Computed values

crystal; symmetry; theory; remark; top optical phonon [cm-1]
monoclinic Ba3Se4I2; C2/c; r²SCAN+rVV10; without LO-TO splitting; 262
cubic Fe3Ge; Pm-3m; r²SCAN; without LO-TO splitting; 300